First-principles data

compound; symmetry; system; theory; result
HgZn2SSe2; P3m1; neutral S-on-Se antisite (next to 3 Hg and 1 Zn), 24-atom cell; DFT-HSE06; "calculated widest band gap in the vicinity of the Fermi level 1.108 eV; calculated energy separation between the highest filled and lowest empty states 1.108 eV"
PdTeI; P42/mmc; -; r2SCAN+SOC; D(E) averaged from about 0.4 eV below to about 0.4 eV above EF 0.457 states/eV per atom